1. a-SiO2 (4.1 Si-CH3/nm²), C atom (in C3H6O2; bonded to 2 H and 2 C) of reacted EtCOOH (turned into C4H9O2 (with CH3 from the slab, on Si)), surface coverage 0.69 nm⁻²: PBEsol ΔSCF on r2SCAN+rVV10 geometries (remark: its lab check passed, but had no case like this; one small patch, and a learned potential made the glass; other products may be lower) C 1s BE (vs. E_vac of the adsorbate-free surface, one-point calibration to experiment) 289.96 eV
2. (2×2)-O/Ru(0001) (0.25 ML, hcp hollow), C atom (bonded to 3 C and Ru; one of 2 alike) of intact adsorbed tricarbonyl(2,3-dimethylbutadiene)ruthenium, surface coverage 0.99 nm⁻²: PBEsol ΔSCF on r2SCAN+rVV10 geometries (remark: its lab check passed, but had no case like this; at best metastable, as a reacted form is lower) binding energy of the C 1s photoemission line (zero at the Fermi level, calibrated using one measured line) 284.97 eV